Simulation summary

Si₅O(PO₄)₆ in R-3, no. 148, Oᵢ; HSE06 hybrid DFT (remark: further charges may be stable); transition level above valence band (0/-1) 2.96 eV; transition level below conduction band (0/-1) 4.89 eV; transition level above valence band (-1/-2) 4.19 eV; transition level below conduction band (-1/-2) 3.65 eV
ZnInGaO4 in R3m, Fe on Ga's site; HSE06 hybrid DFT; transition level above valence band (+1/0) 0.64 eV; transition level below conduction band (+1/0) 2.39 eV